## a single Cu adatom at a close-packed step, with Ta in every second site of its edge, of Cu(100)
GGA-PBEsol results
remark: the added element's arrangement is assumed
adsorption energy difference between the foot of the step and the terrace (step minus terrace, negative if the step is favored): -0.475 eV